SnHfLaKO<sub>6</sub> (#216) was studied in BLYP (remark: doubtful: it includes the strain energy of another functional's geometry), where its ΔH<sub>f</sub> equals -2.64 eV per atom.